## Y5InGa2 in I4/mcm, neutral vacancy on the Y sublattice (4-fold site), 32-atom supercell
r²SCAN results
average outward breathing displacement of the defect's nearest neighbours: 0.128 angstrom
largest displacement of a host atom: 0.202 angstrom

## Mg2SiO4 in Fd-3m
HSE06 results
calculated widest band gap in the vicinity of the Fermi level: 6.989 eV
calculated energy separation between the highest filled and lowest empty states: 6.989 eV
lab value: Mg2SiO4 (forsterite, Pnma): band gap = 8.8 eV

## InPd2SbBi in C2/m
optB88-vdW results
volume per atom: 23.9 Å^3/atom

## B1 PuSb (001) surface, thickness t = 12.3 Å
HSE12 results
magnetic moment per atom: 2.50 μ_B/atom

## Ba6ScPbO2 in Fm-3m
vdW-DF results
v_t (polycrystal): 1.670 km s⁻¹
elastic Debye temperature θ_D: 169.2 K

## Bi2Se3 in R-3c, neutral antisite Bi on the Se sublattice, 30-atom host supercell, Se-rich regime
GGA-PBEsol results
defect formation energy: 2.46 eV

## cubic Mg2Ge (111) surface, thickness t = 7.4 Å
r²SCAN results
CBM depth below vacuum: 2.41 eV

## Zr3Ti3SiAs2 in P31m
HISS results
mean density of states in a window of roughly ±0.4 eV centred on E_F: 0.315 states/eV per atom

## K2CoV2O7 in P-421m, neutral vacancy on the O sublattice (next to 1 Co and 1 V), 24-atom supercell
r²SCAN results
total spin magnetic moment of the cell: 6 μB
largest on-site spin moment: 2.535 μB

## Mg4IrPtSn2 in P-6m2
PBEsol+SOC results
mean density of states in a window of roughly ±0.4 eV centred on E_F: 0.220 states/eV per atom

## LiAgMoO4 in I-4, (100) surface, 5.0 Å film
HSE06 results
ionization energy: 7.92 eV

## Ca4Pd4AsP3 in Fmm2
GGA-PBEsol results
ΔH_f: -1.03 eV per atom

## ScFe4P2 in P42/mnm, Pt substituting for Fe, 1 in 16
r²SCAN results
a-axis length: 7.202 angstrom
length of lattice vector c: 3.568 angstrom
mean dopant–neighbour distance over the 9 closest atoms: 2.592 angstrom
relative change in volume per atom: 1.130 %

## ScCrAs2 in R-3m, (11-20) surface, 3.8 Å film
LDA+SOC results
mean density of states in a window of roughly ±0.2 eV centred on E_F: 0.906 states/eV per atom
largest on-site spin moment: 2.645 μB
maximum on-site orbital magnetic moment (absolute value): 0.012 μB

## MgPb3S4 in R-3m
GGA-PBEsol results
remark: doubtful: the gap is so narrow that the bands may be inverted
direction-averaged hole mass m_h (harmonic mean): 0.179 m0

## CsRbBrI in P4/mmm, Te replacing I, with 12.5% tellurium
r²SCAN results
total spin magnetic moment of the cell: 1 μB
largest on-site spin moment: 0.451 μB

## Al2SnBr6 in R3
HSE06+D3 results
volume per atom: 35.3 Å^3/atom

## stannite Cu2CdSnSe4, S replacing Se, 1 out of 16
r²SCAN results
a-axis length: 5.842 angstrom
length of lattice vector c: 11.42 angstrom
mean dopant–neighbour distance over the 4 closest atoms: 2.408 angstrom
relative change in volume per atom: -0.921 %

## Mg3HfNi4 (110) surface in P4/mmm, thickness t = 10.9 Å
GGA-PBEsol results
E_surf: 1.49 J/m2

## ZrCoC in P-62m, (10-10) surface, 10.3 Å film
r²SCAN results
mean nearest-neighbor separation: 2.221 angstrom
z_max − z_min of the slab's atomic positions: 9.481 angstrom
minimum nearest-neighbour distance: 2.085 angstrom

## AgInBi (110) surface in F-43m, thickness t = 4.8 Å
r2SCAN+SOC results
remark: doubtful
vacuum work function: 4.12 eV

## Si15Cl in Cm, intermediate pair
SevenNet-0 (machine-learned potential) results
remark: doubtful
energy of the pair relative to the two isolated defects: -1.329 eV

## Au5Ag in Amm2, neutral vacancy on the Au sublattice (site 3 of 5), 36-atom supercell
LDA results
mean density of states in a window of roughly ±0.4 eV centred on E_F: 0.300 states/eV per atom

## BaScV2O8 in P-3m1
GGA-PBEsol results
mean density of states in a window of roughly ±0.4 eV centred on E_F: 0.643 states/eV per atom
spin polarisation in the vicinity of the Fermi level: -28.07 %
largest on-site spin moment: 0.115 μB